We ran harmonic transition-state theory on optB88-vdW//rev-vdW-DF2 on NiI2(ads) → NiI(ads) + I(ads) on NiAl(110) with mixed Al/Ni termination (remark: the same calculation in rev-vdW-DF2 missed its lab check on barriers) and found that its log10(k_f/s⁻¹) at 200 °C is 8.2, its log10(k_f/s⁻¹) at 300 °C is 9.0, its log10(k_f/s⁻¹) at 400 °C is 9.5 and its log10 of the backward rate constant in site⁻¹ s⁻¹ at 300 °C and unit coverages is 11.2.
We ran harmonic transition-state theory on r2SCAN+rVV10//rev-vdW-DF2 on the reaction NO* → N* + O* on Si-terminated ZrSi2(021) (axes c < a < b) (remark: the same calculation in rev-vdW-DF2 missed its lab check on barriers; the surface itself rearranges; no saddle was found on the path) and found that its log10(k_f/s⁻¹) at 200 °C is 10.8, its log10(k_f/s⁻¹) at 300 °C is 11.3 and its log10(k_f/s⁻¹) at 400 °C is 11.6.
We ran harmonic transition-state theory on optB88-vdW//rev-vdW-DF2 on the conversion of Ta(CH3C(CH2)(CH3)N) to Ta plus CH3C(CH2)(CH3)N (all adsorbed) on a TaSi2(10-12) slab terminated by Si atoms (remark: the same calculation in rev-vdW-DF2 missed its lab check on barriers; the saddle has no imaginary mode on a rigid slab; the surface itself rearranges) and found that its log10(k_f/s⁻¹) at 200 °C is -3.7, its log10(k_f/s⁻¹) at 300 °C is -0.9, its log10(k_f/s⁻¹) at 400 °C is 1.0 and its log10 of the backward rate constant in site⁻¹ s⁻¹ at 300 °C and unit coverages is 3.5.
When cleavage of CH2CH* into CH2* and CH* on MnP-type RhSi(011) terminated by Si (axis convention b < a < c) is calculated with harmonic transition-state theory on rev-vdW-DF2 (remark: this method missed its lab check on barriers), the log10(k_f/s⁻¹) at 200 °C is -4.4, the log10(k_f/s⁻¹) at 300 °C is -1.6, the log10(k_f/s⁻¹) at 400 °C is 0.3 and the log10 of the backward rate constant in site⁻¹ s⁻¹ at 300 °C and unit coverages is 6.8.
We ran harmonic transition-state theory on rev-vdW-DF2 on MoO(CH3)Cl2* → MoOCl2* + CH3* on Mo(110) (remark: this method missed its lab check on barriers; a bond is so stretched that an adsorbate may be little more than its pieces; the barrier may be far too high, as the path may not begin at the reactant's lowest pose; further bonds break past the saddle) and found that its log10(k_f/s⁻¹) at 200 °C is 9.1, its log10(k_f/s⁻¹) at 300 °C is 9.7 and its log10(k_f/s⁻¹) at 400 °C is 10.1.
When the reaction Ru(cymene)(chd)* → Ru(cyclo[CH2CHCHCHCHCH])(cymene)* + H* on Ru(0001) precovered with 10.1 H per nm² (1.59 nm² cell, chd: 1,3-cyclohexadiene, cymene: p-cymene) is calculated with harmonic transition-state theory on rev-vdW-DF2 (remark: this method missed its lab check on clean surfaces' barriers; the search may have missed a lower arrangement of the layer; may be too fast, as any rise to the separated fragments isn't counted), the log10(k_f/s⁻¹) at 200 °C is 7.4, the log10(k_f/s⁻¹) at 300 °C is 8.4 and the log10(k_f/s⁻¹) at 400 °C is 9.1.
We ran harmonic transition-state theory on RPBE//rev-vdW-DF2 on the reaction Nb(CH3)3Cl2* + Si* → Nb(CH3)3Cl* + SiCl* on Si-terminated NbSi2(10-12) (remark: the saddle has no imaginary mode on a rigid slab) and found that its common logarithm of the rate constant of the forward reaction in s⁻¹ per site, at 200 °C and unit coverages is 6.4, its common logarithm of the rate constant of the forward reaction in s⁻¹ per site, at 300 °C and unit coverages is 7.5, its common logarithm of the rate constant of the forward reaction in s⁻¹ per site, at 400 °C and unit coverages is 8.2 and its log10 of the backward rate constant in site⁻¹ s⁻¹ at 300 °C and unit coverages is -2.5.
When the reaction Mo(N(CH3)2)N* → MoN* + N(CH3)2* on Mo/N-terminated β-Mo2N(001) is calculated with harmonic transition-state theory on r2SCAN+rVV10//rev-vdW-DF2 (remark: the same calculation in rev-vdW-DF2 missed its lab check on barriers), the log10(k_f/s⁻¹) at 200 °C is -0.2, the log10(k_f/s⁻¹) at 300 °C is 2.1, the log10(k_f/s⁻¹) at 400 °C is 3.7 and the log10 of the backward rate constant in site⁻¹ s⁻¹ at 300 °C and unit coverages is 9.6.
We ran harmonic transition-state theory on rev-vdW-DF2 on SiF* → F* + Si* on Ir(111) (remark: this method missed its lab check on barriers) and found that its log10(k_f/s⁻¹) at 200 °C is -8.6, its log10(k_f/s⁻¹) at 300 °C is -4.9, its log10(k_f/s⁻¹) at 400 °C is -2.2 and its log10 of the backward rate constant in site⁻¹ s⁻¹ at 300 °C and unit coverages is 12.0.
When the F-transfer step from adsorbed CHC(O)CF2O to the Cu(111) surface, CHC(O)CF2O* → CHC(O)CFO* + F* is calculated with harmonic transition-state theory on RPBE//rev-vdW-DF2, the log10(k_f/s⁻¹) at 200 °C is 10.8, the log10(k_f/s⁻¹) at 300 °C is 11.2, the log10(k_f/s⁻¹) at 400 °C is 11.4 and the log10 of the backward rate constant in site⁻¹ s⁻¹ at 300 °C and unit coverages is 1.4.
When the reaction Sc(acac)2* → Sc(CH3C(O)CHC(CH2)O)(acac)* + H* on Al/Sc-terminated Al3Sc(111) (acac: acetylacetonate) is calculated with harmonic transition-state theory on r2SCAN+rVV10//rev-vdW-DF2 (remark: the same calculation in rev-vdW-DF2 missed its lab check on barriers), the log10(k_f/s⁻¹) at 200 °C is 7.4, the log10(k_f/s⁻¹) at 300 °C is 8.4, the log10(k_f/s⁻¹) at 400 °C is 9.2 and the log10 of the backward rate constant in site⁻¹ s⁻¹ at 300 °C and unit coverages is 5.7.
We ran harmonic transition-state theory on RPBE//rev-vdW-DF2 on the reaction Ta(CH3O)3(NH3)* → Ta(CH3O)3* + NH3* on N-terminated ε-TaN(10-11) and found that its log10(k_f/s⁻¹) at 200 °C is 5.9, its log10(k_f/s⁻¹) at 300 °C is 7.3, its log10(k_f/s⁻¹) at 400 °C is 8.3 and its log10 of the backward rate constant in site⁻¹ s⁻¹ at 300 °C and unit coverages is -4.9.
When the dissociation of adsorbed CH2CHC to adsorbed CHCHC and H on Sc/Si-terminated ScSi(010) (unit cell with c < a < b) is calculated with harmonic transition-state theory on r2SCAN+rVV10//rev-vdW-DF2 (remark: the same calculation in rev-vdW-DF2 missed its lab check on barriers), the log10(k_f/s⁻¹) at 200 °C is 4.4, the log10(k_f/s⁻¹) at 300 °C is 5.8, the log10(k_f/s⁻¹) at 400 °C is 6.8 and the log10 of the backward rate constant in site⁻¹ s⁻¹ at 300 °C and unit coverages is 3.1.
We ran harmonic transition-state theory on rev-vdW-DF2 on breakdown of Si(CH3)2(CHCH2) already adsorbed on Al-terminated θ-CuAl2(001) into co-products Si(CH3)2* and CH2CH* (remark: this method missed its lab check on barriers) and found that its log10(k_f/s⁻¹) at 200 °C is 5.0, its log10(k_f/s⁻¹) at 300 °C is 6.5, its log10(k_f/s⁻¹) at 400 °C is 7.5 and its log10 of the backward rate constant in site⁻¹ s⁻¹ at 300 °C and unit coverages is 3.5.
When AlH2I(ads) → AlHI(ads) + H(ads) on IrAl(110) with mixed Al/Ir termination is calculated with harmonic transition-state theory on optB88-vdW//rev-vdW-DF2 (remark: the same calculation in rev-vdW-DF2 missed its lab check on barriers; a bond is so stretched that an adsorbate may be little more than its pieces), the log10(k_f/s⁻¹) at 200 °C is 12.5, the log10(k_f/s⁻¹) at 300 °C is 12.7, the log10(k_f/s⁻¹) at 400 °C is 12.8 and the log10 of the backward rate constant in site⁻¹ s⁻¹ at 300 °C and unit coverages is 9.6.
We ran harmonic transition-state theory on r2SCAN+rVV10//rev-vdW-DF2 on CH2NH* → CH2* + NH* on Al-terminated Al3Ta(110) (remark: the same calculation in rev-vdW-DF2 missed its lab check on barriers) and found that its log10(k_f/s⁻¹) at 200 °C is 4.4, its log10(k_f/s⁻¹) at 300 °C is 6.0, its log10(k_f/s⁻¹) at 400 °C is 7.2, its log10 of the backward rate constant in site⁻¹ s⁻¹ at 300 °C and unit coverages is -3.3 and its log10 of the fraction of gas-phase collisions with the surface that lead to reaction at 300 °C is 0.0.
We ran harmonic transition-state theory on optB88-vdW//rev-vdW-DF2 on IrCl(CO)2* → IrCl(CO)* + CO* over the Si-terminated (011) facet of IrSi (b < a < c) (remark: the same calculation in rev-vdW-DF2 missed its lab check on barriers) and found that its log10(k_f/s⁻¹) at 200 °C is 5.9, its log10(k_f/s⁻¹) at 300 °C is 6.9, its log10(k_f/s⁻¹) at 400 °C is 7.7 and its log10 of the backward rate constant in site⁻¹ s⁻¹ at 300 °C and unit coverages is 7.8.
We ran harmonic transition-state theory on RPBE//rev-vdW-DF2 on the reaction of adsorbed RuHCl₃ with adsorbed H to form adsorbed RuCl₃ and adsorbed H₂ on the Al-terminated (100) facet of RuAl (remark: a stray imaginary mode, so a lower structure may lie near; a lower minimum lies just before the saddle; no saddle was found on the path) and found that its common logarithm of the rate constant of the forward reaction in s⁻¹ per site, at 200 °C and unit coverages is 6.4, its common logarithm of the rate constant of the forward reaction in s⁻¹ per site, at 300 °C and unit coverages is 8.4 and its common logarithm of the rate constant of the forward reaction in s⁻¹ per site, at 400 °C and unit coverages is 9.9.
We ran harmonic transition-state theory on rev-vdW-DF2 on the elementary step H2O(ads) + Cl(ads) → HCl(ads) + OH(ads) on CsCl-type RuSi(110) with Ru/Si termination (remark: this method missed its lab check on barriers) and found that its common logarithm of the rate constant of the forward reaction in s⁻¹ per site, at 200 °C and unit coverages is 7.9, its common logarithm of the rate constant of the forward reaction in s⁻¹ per site, at 300 °C and unit coverages is 8.8, its common logarithm of the rate constant of the forward reaction in s⁻¹ per site, at 400 °C and unit coverages is 9.5 and its log10 of the backward rate constant in site⁻¹ s⁻¹ at 300 °C and unit coverages is 12.8.
When the reaction SiCl3OCH(CH3)2* → CH3CH(CH3)O* + SiCl3* on Si-terminated C54-TiSi2(111) is calculated with harmonic transition-state theory on optB88-vdW//rev-vdW-DF2 (remark: the same calculation in rev-vdW-DF2 missed its lab check on barriers; only an estimate, as no saddle converged), the log10(k_f/s⁻¹) at 200 °C is -1.6, the log10(k_f/s⁻¹) at 300 °C is 0.6, the log10(k_f/s⁻¹) at 400 °C is 2.2, the log10 of the backward rate constant in site⁻¹ s⁻¹ at 300 °C and unit coverages is -2.3 and the log10 of the fraction of gas-phase collisions with the surface that lead to reaction at 300 °C is -10.7.
When C2H6* → C2H5* + H* on Si-terminated TiSi(210) (b < c < a) is calculated with harmonic transition-state theory on RPBE//rev-vdW-DF2 (remark: the reactant is unbound in this method, so this means little), the log10(k_f/s⁻¹) at 200 °C is -0.5, the log10(k_f/s⁻¹) at 300 °C is 1.7 and the log10(k_f/s⁻¹) at 400 °C is 3.2.
When the reaction TiCpCl3* + AlCl2* → TiCpCl2* + AlCl3* on Al-terminated γ-TiAl(110) is calculated with harmonic transition-state theory on RPBE//rev-vdW-DF2 (remark: may include the slab's own magnetism; the program warned about an electronic state; the saddle is only one stage's, and another may be higher; a lower minimum lies just before the saddle; DFT didn't follow the whole path), the common logarithm of the rate constant of the forward reaction in s⁻¹ per site, at 200 °C and unit coverages is 8.7, the common logarithm of the rate constant of the forward reaction in s⁻¹ per site, at 300 °C and unit coverages is 9.3 and the common logarithm of the rate constant of the forward reaction in s⁻¹ per site, at 400 °C and unit coverages is 9.7.
When dissociation of adsorbed SiH3OC(CH3)(CHC(CH3)(O)) into adsorbed SiH2OC(CH3)(CHC(CH3)(O)) and an adsorbed H atom on the (111) surface of Rh is calculated with harmonic transition-state theory on r2SCAN+rVV10//rev-vdW-DF2 (remark: the same calculation in rev-vdW-DF2 missed its lab check on barriers; a lower, chelated state may have been missed; the path may rise further; the barrier may be far too high, as the path may not begin at the reactant's lowest pose; it probably has a faster way to split; only an estimate, as no saddle converged; the slab's lower magnetic state isn't used; a reactant or product has no intact minimum; further bonds break past the saddle), the log10(k_f/s⁻¹) at 200 °C is 0.3, the log10(k_f/s⁻¹) at 300 °C is 2.7 and the log10(k_f/s⁻¹) at 400 °C is 4.4.
When the surface step SiClOC(CH3)(CHC(CH3)(O))* → SiOC(CH3)(CHC(CH3)(O))* + Cl* on the Si-terminated CoSi2(111) surface is calculated with harmonic transition-state theory on RPBE//rev-vdW-DF2, the log10(k_f/s⁻¹) at 200 °C is 0.5, the log10(k_f/s⁻¹) at 300 °C is 2.6, the log10(k_f/s⁻¹) at 400 °C is 4.1 and the log10 of the backward rate constant in site⁻¹ s⁻¹ at 300 °C and unit coverages is 0.1.